Simulation summary

| crystal | symmetry | system | functional | remark | formation enthalpy [eV] |
|---|---|---|---|---|---|
| ordered Mg<sub>0.25</sub>Hg<sub>0.75</sub>Te | Pmn2<sub>1</sub> | Te<sub>Hg</sub><sup>0</sup> center (site 2 of 2), 32 atoms per supercell, pure elements as reference | optB88-vdW | doubtful: it includes the strain energy of another functional's geometry | 1.59 |
| ZnPt<sub>9</sub>Sc<sub>2</sub> | P4/mmm | Va<sub>Sc</sub><sup>0</sup> center, 24 atoms per supercell, pure elements as reference | MACE-MPA-0 (machine-learned potential) | - | 5.22 |
| ScCu4P2 | P42/mnm | neutral Cu-on-Sc antisite, 28-atom cell, from the pure elements | GAM | doubtful: it includes the strain energy of another functional's geometry | 3.05 |
| Mg<sub>4</sub>KSb<sub>3</sub> | P4/mmm | Va<sub>K</sub><sup>0</sup> center, 32 atoms per supercell, pure elements as reference | DFT-r2SCAN | - | 2.79 |